Simulation summary

Crystal, Space group, Method, Remark, Mixing enthalpy with respect to P312 RbGaGeBr₆ and P312 RbGaGeCl₆ [meV per atom]
RbGaGeBr2Cl4, C2, PBEsol, doubtful: the cell and its end members may not have kept one structure, -0.660